Simulation summary

AlPdZr (Amm2); DFT-PBEsol; formation energy per atom: -0.72 eV atom⁻¹
Ba2Pt3 (Cmce); DFT (r2SCAN); formation energy per atom: -0.90 eV atom⁻¹
Ga₂TlSm₅ (I4/mcm), spin-restricted; DFT (r2SCAN); formation energy per atom: -0.53 eV atom⁻¹
AlGa₃O₆ (R3̄); DFT (r2SCAN); formation energy per atom: -2.37 eV atom⁻¹
RhCa₃Sb₂ (Pnma); r2SCAN+rVV10; formation energy per atom: -1.01 eV atom⁻¹
SnZnCu₂Se₂S₂ (Fmm2); r2SCAN+rVV10; formation energy per atom: -0.51 eV atom⁻¹
Al₁₆Os₇Hf₆ (Fm3̄m); DFT (r2SCAN); formation energy per atom: -0.60 eV atom⁻¹
PtCo₄ (I4/m); r2SCAN+rVV10; formation energy per atom: -0.03 eV atom⁻¹
Al₂K₃As₃ (P2₁/m); DFT (r2SCAN); formation energy per atom: -0.73 eV atom⁻¹
TiLu₂O₅ (Ama2); hybrid DFT (HSE06); formation energy per atom: -3.48 eV atom⁻¹
N-Nb₂O₅; DFT (r2SCAN); formation energy per atom: -2.88 eV atom⁻¹ [observed: Nb2O5 (high-temperature form, P2/m): formation enthalpy -454 kcal/mol, or -2.812 eV/atom (298 K)]
Sc₃SbTe₂ (Immm); DFT (r2SCAN); formation energy per atom: -1.25 eV atom⁻¹